Calculated properties

tetragonal Tl2PtBr2Cl4 (I4/mmm) was studied in r²SCAN+rVV10, where its 1D u_rms(Tl) at 298 K equals 0.193 Å, its 1D u_rms(Pt) at 298 K equals 0.109 Å, its 1D u_rms(Br) at 298 K equals 0.154 Å and its 1D u_rms(Cl) at 298 K equals 0.169 Å.
orthorhombic ZnNi4O5 (Immm) was studied in r²SCAN+U, where its 1D u_rms(Zn) at 298 K equals 0.069 Å, its 1D u_rms(Ni) at 298 K equals 0.061 Å and its 1D u_rms(O) at 298 K equals 0.070 Å.
Within r²SCAN, wurtz-stannite Cu2CdSiS4 is found to have a 1D u_rms(Cu) at 298 K of 0.124 Å, a 1D u_rms(Cd) at 298 K of 0.120 Å, a 1D u_rms(Si) at 298 K of 0.085 Å and a 1D u_rms(S) at 298 K of 0.095 Å.
Within r²SCAN, monoclinic Ag2SnF7 (C2/c) is found to have a 1D u_rms(Ag) at 298 K of 0.124 Å, a 1D u_rms(Sn) at 298 K of 0.100 Å and a 1D u_rms(F) at 298 K of 0.147 Å.
hexagonal ScPdGe (P-62m) was studied in r²SCAN, where its 1D u_rms(Sc) at 298 K equals 0.083 Å, its 1D u_rms(Pd) at 298 K equals 0.090 Å and its 1D u_rms(Ge) at 298 K equals 0.080 Å.
Within r²SCAN+rVV10, orthorhombic CsHoZnTe3 (Cmcm) is found to have a 1D u_rms(Cs) at 298 K of 0.157 Å, a 1D u_rms(Ho) at 298 K of 0.113 Å, a 1D u_rms(Zn) at 298 K of 0.131 Å and a 1D u_rms(Te) at 298 K of 0.114 Å.
monoclinic BaSrCuO3 (C2/m) was studied in r²SCAN, where its 1D u_rms(Ba) at 298 K equals 0.079 Å, its 1D u_rms(Sr) at 298 K equals 0.077 Å, its 1D u_rms(Cu) at 298 K equals 0.073 Å and its 1D u_rms(O) at 298 K equals 0.089 Å.
Within r²SCAN, ThTc2 (P63/mmc) is found to have a 1D u_rms(Th) at 298 K of 0.095 Å and a 1D u_rms(Tc) at 298 K of 0.096 Å.
orthorhombic cesium ferrate(VI) (Cs2FeO4) (Pnma) was studied in r²SCAN+U, where its 1D u_rms(Cs) at 298 K equals 0.146 Å, its 1D u_rms(Fe) at 298 K equals 0.120 Å and its 1D u_rms(O) at 298 K equals 0.165 Å.
cubic Ir3Sn7 (Im-3m) was studied in r²SCAN, where its 1D u_rms(Ir) at 298 K equals 0.063 Å and its 1D u_rms(Sn) at 298 K equals 0.074 Å.
Within r²SCAN, C14 TaMn2 is found to have a 1D u_rms(Ta) at 298 K of 0.059 Å and a 1D u_rms(Mn) at 298 K of 0.063 Å.
Within r²SCAN, orthorhombic MgZn2S3 (Imm2) is found to have a 1D u_rms(Mg) at 298 K of 0.107 Å, a 1D u_rms(Zn) at 298 K of 0.106 Å and a 1D u_rms(S) at 298 K of 0.095 Å.
Within r²SCAN+U, MgFeF4 (Cmmm) is found to have a 1D u_rms(Mg) at 298 K of 0.085 Å, a 1D u_rms(Fe) at 298 K of 0.081 Å and a 1D u_rms(F) at 298 K of 0.106 Å.
beta-YAl3 (R-3m) was studied in r²SCAN, where its 1D u_rms(Y) at 298 K equals 0.070 Å and its 1D u_rms(Al) at 298 K equals 0.086 Å.
tetragonal MgZrPd2Sb2 (I-42d) was studied in r²SCAN, where its 1D u_rms(Mg) at 298 K equals 0.099 Å, its 1D u_rms(Zr) at 298 K equals 0.070 Å, its 1D u_rms(Pd) at 298 K equals 0.079 Å and its 1D u_rms(Sb) at 298 K equals 0.074 Å.
tetragonal BaGa4Sb2O12 (I4/m) was studied in r²SCAN, where its 1D u_rms(Ba) at 298 K equals 0.106 Å, its 1D u_rms(Ga) at 298 K equals 0.064 Å, its 1D u_rms(Sb) at 298 K equals 0.056 Å and its 1D u_rms(O) at 298 K equals 0.075 Å.